Computed values

r²SCAN+rVV10 run on Hf(0001) [P6₃/mmc]/BeO(101̄0) [P6₃mc], coincidence cell 3 (remark: this method failed a lab check: work of separation) finished: work of separation = 1.48 J/m2
r²SCAN+rVV10 run on Fm-3m Au(110) on I-42d AgInS2(110) (remark: this method failed a lab check: work of separation) finished: work of separation = 1.20 J/m2
r²SCAN+rVV10 run on Ir(110) [Fm3̄m]/V₆Si₅(011) [Ibam] finished: work of separation = 5.89 J/m2, shortest interatomic distance across the interface = 2.32 angstrom, contact potential difference Φ(film) − Φ(substrate) = 1.09 eV
r²SCAN+rVV10 run on Ag(001)/Al-terminated Ti₂AlC(0001) interface finished: work of separation = 2.21 J/m2, effective work of adhesion min(W_sep, 2γ_metal) = 2.21 J/m2, angle of contact = 45.3 degrees, metal–substrate distance = 2.00 angstrom
r²SCAN+rVV10 run on Pnma Ni2Si(001) on Pnma Sr2Ge(100) (remark: this method failed a lab check: work of separation) finished: work of separation = 1.84 J/m2
r²SCAN+rVV10 run on bilayer of RhSe (remark: this method failed a lab check: work of separation) finished: work of separation = 0.532 J/m2
r²SCAN+rVV10 run on CuScO₂(112̄0) [P6₃/mmc]/BaSb₂O₆(101̄2) [P3̄1m] finished: work of separation = 1.46 J/m2, shortest interatomic distance across the interface = 1.94 angstrom, interface dipole potential = -0.341 eV
r²SCAN+rVV10 run on ScSe(100) [Fm3̄m]/NaMgF₃(010) [Pnma] (remark: this method failed a lab check: work of separation) finished: work of separation = 0.666 J/m2
r²SCAN+rVV10 run on TiGe₂(010) [Fddd]/Ca₂Ge(100) [Pnma] (remark: this method failed a lab check: work of separation) finished: work of separation = 1.55 J/m2
r²SCAN+rVV10 run on GaSe(0001) [P6̄m2]/BeO(112̄0) [P6₃mc] finished: work of separation = 0.299 J/m2, shortest interatomic distance across the interface = 3.10 angstrom, interface dipole potential = -0.0528 eV
r²SCAN+rVV10 run on Rb₂PtC₂(101̄0) [P3̄m1]/KF(100) [Fm3̄m] finished: work of separation = 0.237 J/m2, shortest interatomic distance across the interface = 2.83 angstrom, interface dipole potential = -0.333 eV
r²SCAN+rVV10 run on AgBr(110) [Fm3̄m]/CaSnO₃(101̄4) [R3̄], coincidence cell 3 finished: work of separation = 0.977 J/m2, shortest interatomic distance across the interface = 2.20 angstrom, interface dipole potential = 0.408 eV
r²SCAN+rVV10 run on LuN(100) [Fm3̄m]/SnO₂(110) [P4₂/mnm] finished: work of separation = 1.31 J/m2, shortest interatomic distance across the interface = 2.21 angstrom, interface dipole potential = -1.99 eV
r²SCAN+rVV10 run on Cu(001)/Mo₂N(001) interface finished: work of separation = 3.00 J/m2, effective work of adhesion min(W_sep, 2γ_metal) = 3.00 J/m2, angle of contact = 61.1 degrees, metal–substrate distance = 2.04 angstrom
r²SCAN+rVV10 run on I-42d ZnSnP2(110) on Fd-3m Si(110) finished: work of separation = 2.70 J/m2, shortest interatomic distance across the interface = 2.26 angstrom, interface dipole potential = -0.192 eV
r²SCAN+rVV10 run on Os(0001) [P6₃/mmc]/Cu₂MgSiS₄(010) [Pmn2₁] (remark: this method failed a lab check: work of separation) finished: work of separation = 1.60 J/m2
r²SCAN+rVV10 run on BaTiO₃(110) [P4mm]/GaN(110) [F4̄3m] finished: work of separation = 1.26 J/m2, shortest interatomic distance across the interface = 1.93 angstrom, interface dipole potential = -1.35 eV
r²SCAN+rVV10 run on Zn(0001)/HfN(001) interface finished: work of separation = 1.80 J/m2, effective work of adhesion min(W_sep, 2γ_metal) = 1.15 J/m2, angle of contact = 0 degrees, metal–substrate distance = 2.52 angstrom
r²SCAN+rVV10 run on GaS(0001) [P6₃/mmc]/ZrO₂(101) [P4₂/nmc] finished: work of separation = 0.488 J/m2, shortest interatomic distance across the interface = 3.04 angstrom, interface dipole potential = -0.638 eV
r²SCAN+rVV10 run on F-43m ZnS(110) on P4mm PbTiO3(100) finished: work of separation = 0.736 J/m2, shortest interatomic distance across the interface = 2.04 angstrom, interface dipole potential = 1.13 eV
r²SCAN+rVV10 run on Im-3m Na(110) on Fm-3m Co2FeGa(110) finished: work of separation = 1.43 J/m2, shortest interatomic distance across the interface = 2.79 angstrom, contact potential difference Φ(film) − Φ(substrate) = -1.71 eV
r²SCAN+rVV10 run on Fm-3m SrO(100) on R-3c Al2O3(11-23) finished: work of separation = 2.08 J/m2, shortest interatomic distance across the interface = 1.76 angstrom, interface dipole potential = -2.15 eV
r²SCAN+rVV10 run on YF₃(101) [Pnma]/BaTiF₆(101̄0) [R3̄m] finished: work of separation = 0.403 J/m2, shortest interatomic distance across the interface = 2.44 angstrom, interface dipole potential = 0.600 eV
r²SCAN+rVV10 run on V₂AlC(0001) [P6₃/mmc]/KBr(100) [Fm3̄m] (remark: this method failed a lab check: work of separation) finished: work of separation = 0.563 J/m2